Calculations on TiRh₇ in Fm3̄m, #225 with DFT (r2SCAN) yield a density of 11.54 g/cm³, an energy above competing phases of -18 meV/atom, a cohesive energy of 5.70 eV/atom and a states at Fermi level of 0.79 per eV per atom.

With DFT (r2SCAN), we obtain for Bi5Ir2O12 in C2/m a density of 9.79 g/cm³, a cohesive energy of 4.27 eV/atom and a states at Fermi level of 0.23 per eV per atom.

Calculations on BaMg₂P₂ in P3̄m1, #164 with r2SCAN+rVV10 yield a density of 3.31 g/cm³, an energy above competing phases of -120 meV/atom and a cohesive energy of 3.72 eV/atom.

With r2SCAN+rVV10, we obtain for PbBiSe₂F in P4/nmm, #129 a density of 7.97 g/cm³, an energy above competing phases of 23 meV/atom and a cohesive energy of 3.50 eV/atom.

Calculations on Y₄CoCu₃ in Pmm2, #25 with DFT (r2SCAN) yield a density of 5.92 g/cm³, an energy above competing phases of 28 meV/atom, a cohesive energy of 4.29 eV/atom and a states at Fermi level of 0.68 per eV per atom.

With DFT (r2SCAN), we obtain for AuGa2 in Fm-3m a density of 9.84 g/cm³, an energy above competing phases of -77 meV/atom, a cohesive energy of 3.24 eV/atom and a states at Fermi level of 0.28 per eV per atom.

With r2SCAN+rVV10, we obtain for Li₃BaAg in P2₁/m, #11 a density of 3.24 g/cm³, an energy above competing phases of 51 meV/atom, a cohesive energy of 2.10 eV/atom and a states at Fermi level of 0.56 per eV per atom.

In the lab, CaSeO4 (I41/a) shows a density of 3.93 g/cm³ (tetragonal). Calculations on scheelite-type calcium selenate with DFT (r2SCAN) yield a density of 4.09 g/cm³, an energy above competing phases of -111 meV/atom and a cohesive energy of 4.48 eV/atom.

With DFT (r2SCAN), we obtain for NaTaN₂ in P2/c, #13 a density of 8.06 g/cm³, an energy above competing phases of -167 meV/atom and a cohesive energy of 5.77 eV/atom.

With DFT (r2SCAN), we obtain for Ag₃Ge₅P₆ in I4̄3m, #217 a density of 5.21 g/cm³, an energy above competing phases of -13 meV/atom and a cohesive energy of 3.50 eV/atom.

With DFT (r2SCAN), we obtain for HfTi₃C₄ in C2/m, #12 a density of 7.14 g/cm³, an energy above competing phases of 40 meV/atom, a cohesive energy of 7.33 eV/atom and a states at Fermi level of 0.13 per eV per atom.

With DFT (r2SCAN), we obtain for AgCdVO4 in Pnma a density of 5.94 g/cm³, an energy above competing phases of -21 meV/atom and a cohesive energy of 4.60 eV/atom.